Calculated properties

1. amorphous SiO2 surface with an OH density of 4.1 nm⁻², MoCl5 adsorbed on a full inhibitor layer of trimethoxy(phenyl)silane (bound by SiPh(OMe)3 + H* → SiC8H11O2* + CH4O; 2.1 per nm²), less one molecule per cell,, A = 1.45 nm² per cell: transition-state theory on rev-vdW-DF2//r2SCAN+rVV10 (remark: not checked against measurements; one patch of a glass that a learned potential made; the reference layer relaxed to a lower form; the slab has a lower form; with estimated vibrations) activation energy of non-dissociative desorption at 400 °C (Arrhenius) 0.99 eV, log10[k_des,mol (s⁻¹)] at 250 °C 8.1, log10[k_des,mol (s⁻¹)] at 400 °C 10.3, log10[k_des,mol (s⁻¹)] at 550 °C 11.6
2. In-Zn-O in the amorphous phase (In:Zn at. ratio 1:2), O atom (bonded to 2 In and 1 Zn; to 3 In and 1 Zn without the defect; 2.12 Å from the defect) at an O vacancy (charge +2; the missing O was bonded to 3 In and 2 Zn; nearest metals Zn at 2.2 Å, In at 2.4 Å, In at 2.4 Å, Zn at 2.4 Å and In at 2.6 Å): HSE06 on r2SCAN geometries (remark: such values missed their lab check; a learned potential made the glass) nuclear quadrupole coupling constant C_Q of ¹⁷O 4.70 MHz
3. EtOH adsorbed on bare θ-TaN(0001), ending in Ta, coverage 1.12 per nm², reacted: split into C2H5O (on Ta) and H (on Ta), 1 O-H bond opened: r2SCAN+rVV10 (remark: this method missed its lab check; the surface is metastable, as it has a lower form; other products may be lower) reactive adsorption energy from the gas (negative if exothermic) -4.00 eV
4. the Σ3 (55-4)/(-1-18)[1-10] asymmetric tilt grain boundary in bcc Ta: r²SCAN (remark: this method missed its lab check) EGB 0.7 J/m2, areal excess volume 0.07 Å
5. reaction [Ru(H2O)6]²⁺ + C3H3N2⁻ ⇌ [Ru(C3H4N2)(OH)(H2O)4]⁺ + H2O in aqueous solution, ligand, in any protonation state: pyrazole: r2SCAN-D4/SMD//B3LYP-D4 with no outer waters (remark: the same calculation in ωB97M-V/SMD missed its lab check; the method's mean absolute error on like measurements is 8.8 log units) base-10 logarithm of the binding constant K at 25 °C 22.6
6. gaseous ReOF4⁻, singlet, anion of: tetrafluorooxorhenium: ωB97M-V//ωB97X-D3(BJ) singlet–triplet electronic energy gap (ET − ES) 0.38 eV
7. elementary step SiH2Cl2* + * → SiH2Cl* + Cl* on Mo(111): optB88-vdW//rev-vdW-DF2 (remark: the same calculation in rev-vdW-DF2 missed its lab check; it probably has a faster way to split) activation energy from the adsorbed reactant 0.06 eV, ETS − E(gas-phase reactant) -1.89 eV
8. bare (100) face of TiN, surface N atom (bonded to 5 Ti, and to Ru of the adsorbate; 0.1 Å below the adsorbate-free surface's top heavy atom) beside intact adsorbed RuO4, adsorption density 0.86 nm⁻²: r2SCAN on r2SCAN+rVV10 geometries (remark: partly dissociated, with a bond stretched by over 18%) initial-state Bader charge of N (no core hole) -1.57 e, final-state Bader charge of N, including the core-hole charge -1.37 e
9. amorphous phase of In-Ga-Zn-O with 2:1:1 cation stoichiometry, In atom (bonded to 5 O; 3.92 Å from the defect) at an O vacancy (charge 0; the missing O was bonded to 1 In, 1 Ga and 1 Zn; nearest metals Ga at 1.5 Å, In at 1.9 Å, Zn at 2.5 Å, Ga at 3.4 Å and Zn at 3.5 Å): r²SCAN (remark: such values missed their lab check, which had only other elements; a learned potential made the glass; the sign means little, as η is near 1) C_Q(¹¹⁵In) 197 MHz, asymmetry ηQ of the quadrupole coupling tensor 0.93
10. the third transition state in the aqueous cleavage of the Si-Si bond of Si(OH)F2-SiH3 (a cluster model of silicon) by F⁻, 3 further explicit waters, etchant at 1 mol/L, associative path; at this point: 2 H transfers: B3LYP-D4/C-PCM Si–Si_LG distance (LG: leaving group) 4.283 Å, imaginary frequency magnitude 237 cm-1
11. interstitial hydrogen in amorphous indium gallium zinc oxide (In:Ga:Zn = 4:1:1), site mean: HISS (remark: a learned potential made the glass; not checked against measurements; only 5 of 28 sites gave a value; in r2SCAN it would probably ionise first at most sites; a larger cell would probably lower r2SCAN's barrier at most sites) lowest single-hop barrier from metal-bound H to hydroxyl, charge state -1 1.38 eV
12. V_O defect in the interface region of a-Al2O3 on a-InGaZn4O7, 1.4 Å into the amorphous InGaZn4O7 from interface 2, total charge 0, reaction: the O vacancy + H2 → 2 H on its cations: r2SCAN + harmonic transition-state theory (remark: one path at one site in one model; the reactants have a lower arrangement; only H's modes are counted; no tunnelling; not checked against measurements) forward H/D kinetic isotope effect at 125 °C 3.1, forward H/D kinetic isotope effect at 400 °C 2.2
13. interstitial H in amorphous In-Ga-Zn oxide (In:Ga:Zn = 2:3:1), charge +1, as a hydroxyl whose O is bonded to Ga at 2.03 Å, Ga at 2.05 Å, Ga at 2.28 Å, with the next O 1.96 Å from H: r²SCAN (remark: a learned potential made the glass; this method's wavenumbers just missed their lab check) harmonic O-H stretching frequency 3477 cm-1, O-H bond length 0.978 Å, Bader net charge on hydrogen 0.59 e
14. GaN (P63mc), wurtzite structure, in shear on (10-10) along [-12-10], other stresses relaxed: r²SCAN min. Ga-N distance at max. stress (neighbors defined at zero strain) 1.92 Å, length of the longest original Ga–N bond at the stress maximum 2.02 Å
15. InF3(01-12), reaction In* + 3 F* + HCl(g) → In vacancy + InF2Cl(g) + HF(g) at a top In atom (originally bonded to 6 F), surface area of 1.17 nm² per cell: RPBE//r2SCAN+rVV10 (remark: r2SCAN+rVV10 missed its lab check on which materials etch) overall reaction energy, normalized per atom removed 2.74 eV
16. CH2 adsorbed on bare NiAl(110), coverage 1.08 per nm², intact: r2SCAN+rVV10 adsorbate charge state from Bader charge analysis (net charge, electron gain negative) -0.82 e, ΔΦ -0.26 eV, unsigned net spin moment of the adsorbate by Hirshfeld population analysis 0.00 μB
17. InGaZnO4 (amorphous, low density, 5.53 g/cm³), O atom (bonded to 4 In; 3.87 Å from the defect) at an O vacancy (charge 0; the missing O was bonded to 1 In, 2 Ga and 1 Zn; nearest metals Zn at 1.5 Å, Ga at 1.7 Å, Ga at 2.3 Å, In at 2.4 Å and Ga at 3.7 Å): r²SCAN (remark: such values missed their lab check; a learned potential made the glass) nuclear quadrupole coupling constant C_Q of ¹⁷O -2.81 MHz, asymmetry ηQ of the quadrupole coupling tensor 0.47
18. β-gallium(III) oxide, C on the O site (CO), at the O site with 3 Ga neighbors (average distance 1.87 Å), spin moment 0 μB in the 0 charge state and 1 μB in the -1 charge state: HSE06 (remark: one vibration describes it poorly; such barriers missed their lab check, and real ones can be far lower) classical thermal barrier for electron capture from the 1D configuration-coordinate model, starting charge state 0 0.59 eV
19. Cl loss from Si2Cl6* to give SiCl2SiCl3* and Cl* on Si-terminated C49-TiSi2(021) (a axis shortest, b axis longest): harmonic transition-state theory on r2SCAN+rVV10//rev-vdW-DF2 (remark: the same calculation in rev-vdW-DF2 missed its lab check on barriers) log10 of the forward rate constant in s⁻¹ at 200 °C 6.3, log10 of the forward rate constant in s⁻¹ at 300 °C 7.4, log10 of the forward rate constant in s⁻¹ at 400 °C 8.1, log₁₀(k_−1/s⁻¹), reverse step, per site with θ = 1 for each reacting adsorbate, T = 300 °C -3.9, log10 of the probability of reaction per surface impingement from the gas at 300 °C -5.8
20. N at the coincidence interface of Ir(111) with N-terminated wurtzite AlN(000-1), one solute atom per 0.77 nm², matched at 4:3 surface cells, rotated by 30°, AlN strained by 1% and 1%: RPBE (remark: not checked against measurements; an idealized interface, with no sites tried inside the AlN) solute binding energy at the most stable site relative to an interstitial site in bulk Ir, negative if bound -1.62 eV
21. [Mo(OH)3(H2O)3](aq), octahedral, spin multiplicity 4: ωB97M-V/SMD//B3LYP-D4 with 12 explicit outer waters average net IAO charge on all outer waters combined -0.05 e
22. EtSH adsorbed on chlorinated rutile TiO2(110), with 2.6 terminal Cl and 2.6 bridging Cl per nm², non-dissociative adsorption, θ = 0.87 nm⁻²: r2SCAN+rVV10 length of the shortest adsorbate-to-surface S-Ti bond 2.66 Å, shortest S-H···O hydrogen bond length, from adsorbate H to acceptor O 2.29 Å
23. (001)-oriented polar orthorhombic HfO2 (space group Pca2_1) between short-circuited oxygen-terminated RuO2(100) electrodes, 8 cation planes thick, rutile RuO2 strained to fit the film, abrupt single-domain model, polarization counted from cubic fluorite: spin-polarized r2SCAN+rVV10 on geometries relaxed without spin (remark: the same calculation in r2SCAN+rVV10 missed its lab check; an electrode reconstructed; sensitive to spin; includes any change in the interface's bonding) ΔΦB for electrons (P away from electrode − P toward electrode) 1.82 eV
24. adsorbed W monomer on ML 1T-HfS2: r2SCAN+rVV10 (remark: this method missed its lab check on barriers) ΔE_hop, easy direction 1.186 eV